Computed values

1. bare Mo(110) surface, reaction MoOCl4 → MoOCl3* + Cl* at a full inhibitor layer of butylphosphonic acid (bound by BuPO3H2 → PC4H10O3* + ½ H2; 5.9 per nm²), less one molecule per cell,, 1.54 nm² cell: r2SCAN+rVV10 (remark: not checked against measurements; the inhibitors move aside, over an unknown barrier; the reference layer relaxed to a lower form; the top may be a constrained point on the way into the layer) transition-state energy referenced to the reactants at infinite separation -1.04 eV
2. clean c-TaN(100) with a distorted structure, Si atom (bonded to N and 3 C; one of 2 alike) of intact adsorbed SiMe3(NHSiMe3), coverage 0.65 per nm²: r2SCAN ΔSCF on r2SCAN+rVV10 geometries (remark: its lab check passed, but had no case like this; the thin slab distorts; the surface is metastable, as it has a lower form; the slab is probably too thin, so it may be 0.4 eV off; at best metastable, as a reacted form is lower; the hole is probably overscreened in this small cell) binding energy of the Si 2p3/2 photoemission line (zero at the Fermi level, calibrated using one measured line) 102.52 eV